diindium trisulfide (In₂S₃) [Pbam, orthorhombic], bromine incorporated on the sulfur sublattice (site 2 of 3), 1 in 24
functional: HSE06+D3(BJ)
remark: doubtful: it includes the strain energy of another functional's geometry
substitution energy: 1.03 eV